[r²SCAN] intermetallic Ag₂Zn₃Al₄ [P3m1, no. 156]: CIE 1976 lightness = 96, a* = 0.00, b* = 0.00, C* value in CIELAB color space = 0.00
[r²SCAN] rhodium zinc germanide (Rh₄Zn₅Ge) [C2/m, no. 12]: CIE 1976 lightness = 78, a* = -1, b* = 4, C* value in CIELAB color space = 4
[r²SCAN] intermetallic Co₃Sn₇ [Im3̄m, no. 229]: CIE 1976 lightness = 80, a* = 0.00, b* = 2, C* value in CIELAB color space = 2
[r²SCAN] intermetallic Ca₂Ag [Pnma, no. 62]: CIE 1976 lightness = 88, a* = 0.00, b* = 5, C* value in CIELAB color space = 5
[r²SCAN] HfTaNb6 [Amm2]: CIE 1976 lightness = 77, a* = 6, b* = 0.00, C* value in CIELAB color space = 6
[r²SCAN] intermetallic Pd₉CuBi₂ [P4/mmm, no. 123]: CIE 1976 lightness = 85, a* = -1, b* = 1, C* value in CIELAB color space = 2
[r²SCAN] intermetallic WRu₂Ir [Amm2, no. 38]: CIE 1976 lightness = 83, a* = 0.00, b* = -1, C* value in CIELAB color space = 1
[r²SCAN] SrCa2RhIn [P4/mmm]: CIE 1976 lightness = 72, a* = -4, b* = 8, C* value in CIELAB color space = 9
[r²SCAN] intermetallic Ag₄Al₃ [P1̄, no. 2]: CIE 1976 lightness = 88, a* = 0.00, b* = 3, C* value in CIELAB color space = 3
[r²SCAN] intermetallic NiRhIr₂ [C2/m, no. 12]: CIE 1976 lightness = 90, a* = 0.00, b* = 3, C* value in CIELAB color space = 3
[r²SCAN] intermetallic NbPd₉Ga₂ [P4/mmm, no. 123]: CIE 1976 lightness = 84, a* = -1, b* = 3, C* value in CIELAB color space = 3
[r²SCAN] intermetallic Ba₂InGa₄Sn₃ [P4̄m2, no. 115]: CIE 1976 lightness = 82, a* = -2, b* = -1, C* value in CIELAB color space = 3
[r²SCAN+rVV10] vulcanite copper monotelluride [Pmmn, no. 59]: CIE 1976 lightness = 68, a* = 8, b* = 14, C* value in CIELAB color space = 16
[r²SCAN] AgZn3Ga3 [P63/m]: CIE 1976 lightness = 95, a* = 0.00, b* = 0.00, C* value in CIELAB color space = 0.00
[r²SCAN] lanthanum platinum boride (LaPt₄B) [P6/mmm, no. 191]: CIE 1976 lightness = 80, a* = -1, b* = 3, C* value in CIELAB color space = 4
[r²SCAN] intermetallic Zr₃Ir₅ [Cmmm, no. 65]: CIE 1976 lightness = 78, a* = 0.00, b* = 2, C* value in CIELAB color space = 2
[r²SCAN] titanium ruthenium phosphide (Ti₃Ru₅P₄) [Pm, no. 6]: CIE 1976 lightness = 80, a* = -1, b* = 2, C* value in CIELAB color space = 2
[r²SCAN] intermetallic HfFe₄Rh [F4̄3m, no. 216]: CIE 1976 lightness = 83, a* = 0.00, b* = 7, C* value in CIELAB color space = 7
[r²SCAN] cobalt iron nitride (Co₃FeN₄) [I4̄2m, no. 121]: CIE 1976 lightness = 85, a* = 0.00, b* = 3, C* value in CIELAB color space = 3
[r²SCAN] intermetallic CaMg₈Pd₄ [I4/mmm, no. 139]: CIE 1976 lightness = 89, a* = -2, b* = 9, C* value in CIELAB color space = 9
[r²SCAN] WPdPt4 [Pmmm]: CIE 1976 lightness = 86, a* = 0.00, b* = 1, C* value in CIELAB color space = 1
[r²SCAN] CrSbS₂ [R3̄m, no. 166]: CIE 1976 lightness = 71, a* = 1, b* = -2, C* value in CIELAB color space = 2
[r²SCAN] iron cobalt phosphide (FeCoP₂) [Pmn2₁, no. 31]: CIE 1976 lightness = 75, a* = -1, b* = 8, C* value in CIELAB color space = 8
[r²SCAN] intermetallic Ni₃Ir [C2/m, no. 12]: CIE 1976 lightness = 86, a* = 2, b* = -1, C* value in CIELAB color space = 2